CH3 adsorbed on the Ir(111) surface precovered with 3.9 × 10^14 CO/cm², slab cell with a surface area of 1.03 nm² / optB88-vdW//rev-vdW-DF2 (remark: the same calculation in rev-vdW-DF2 missed its lab check on clean surfaces) / Ead (negative = bound): -2.00 eV / adsorption energy relative to that on the clean surface (positive = destabilized): 0.19 eV
Pca2_1 ZrO2 (111) slab in vacuum (6 cation layers), c as the polar axis, (1×2) cell, adsorbates: 2 OH⁻ (positive face) and 2 H⁺ (negative face), defects per 92 Å² cell: 2 Y_Zr and 1 V_O, dopant site: outermost cation layer at the positive polar face / LDA on r2SCAN+rVV10 geometries (remark: the same calculation in r2SCAN+rVV10 missed its lab check) / Y segregation energy relative to the slab centre (negative if favourable): -1.418 eV per Y